Simulation summary

- Rh_Al antisite 2.2 Å below the Al/Rh-terminated RhAl(110) surface: rev-vdW-DF2 height of the rhodium atom over the uppermost atoms of the pristine surface -2.14 angstrom, off-site displacement of Rh 0.04 angstrom, Rh–Rh separation to the closest rhodium atom 2.58 angstrom, d<sub>min</sub>(Rh–Al) 2.92 angstrom, atoms-in-molecules (AIM) charge of rhodium -0.27 e, max. host atom displacement 0.12 angstrom